crystal	space group	case	method	result
L12 TaCo3	Pm-3m, No. 221	-	RPBE	density of states within about 0.2 eV of the Fermi energy 0.885 states/eV per atom; average Fermi velocity 2.704 10⁵ m/s
W3Ge2Si4	C2/m, No. 12	-	PBEsol	cell parameter a 12.13 Å; b 4.579 Å; lattice parameter c 4.579 Å; crystallographic density Dx 10.76 g/cc; mean NN distance 2.599 Å; β (conventional cell) 100.9 deg
Fe2PtPd	P4/mmm, No. 123	(110) surface, thickness t = 7.7 Å	PBE	WF 4.7 eV
Al4TeSeS2	-	neutral S vacancy (V_{S}) (site 2 of 2) in a sheet, 32-site supercell	LAK	calculated largest energy gap near the Fermi level 1.423 eV; calculated HOMO-LUMO gap 1.423 eV